Simulation summary

Formula & Space group & Case & Method & Result \\
\hline
HfZrC2 & R-3m & -2.4% biaxial strain in the (0001) plane & DFT (PBEsol) & lattice constant a 3.201 Å; lattice constant c 16.29 Å; density 10.12 g/cm³; mean distance to the nearest neighbour 2.287 Å; shortest distance from Hf to its first shell of neighbours 2.281 Å; longest distance from Hf to its first shell of neighbours 2.281 Å \\
B4N3As & Pmm2 & -0.5% biaxial strain in the (100) plane & DFT (PBEsol) & lattice constant a 2.753 Å; lattice constant b 5.605 Å; lattice constant c 3.875 Å; density 4.449 g/cm³; mean distance to the nearest neighbour 1.639 Å; shortest distance from B to its first shell of neighbours 1.558 Å \\
zincblende Si0.5Ge0.5 & - & -1% [111] uniaxial strain & DFT (PBEsol) & lattice constant a 5.545 Å; density 3.924 g/cm³; mean distance to the nearest neighbour 2.392 Å; shortest distance from Si to its first shell of neighbours 2.392 Å; longest distance from Si to its first shell of neighbours 2.404 Å; mean transverse strain 0.177 % \\
GaAl6As5Sb2 & R3m & - & DFT (PBEsol) & lattice constant a 4.114 Å; lattice constant c 70.62 Å; density 4.089 g/cm³; mean distance to the nearest neighbour 2.486 Å \\
ordered In0.5Ga0.5Se & P-3m1, no. 164 & - & PBE+D3(BJ) & lattice constant a 3.893 Å; lattice constant c 16.41 Å; density 5.279 g/cm³; mean distance to the nearest neighbour 2.572 Å; shortest distance from Ga to its first shell of neighbours 2.517 Å; longest distance from Ga to its first shell of neighbours 2.623 Å \\
Nb5O12 & C2, no. 5 & - & DFT (PBE) & lattice constant a 11.50 Å; lattice constant b 7.962 Å; lattice constant c 6.619 Å; density 3.783 g/cm³; mean distance to the nearest neighbour 1.864 Å; β of the conventional cell 108.1 ° \\
ordered LiTa0.5Nb0.5O3 & R3, no. 146 & under an applied pressure of 6 GPa & DFT (PBEsol) & lattice constant a 5.054 Å; lattice constant c 13.64 Å; density 6.335 g/cm³; mean distance to the nearest neighbour 1.914 Å; shortest distance from Nb to its first shell of neighbours 1.892 Å; longest distance from Nb to its first shell of neighbours 2.063 Å \\
Mg4HfSnO8 & P2/m, no. 10 & - & DFT (PBEsol) & lattice constant a 5.156 Å; lattice constant b 3.079 Å; lattice constant c 9.860 Å; density 5.542 g/cm³; mean distance to the nearest neighbour 2.035 Å; β of the conventional cell 90.46 ° \\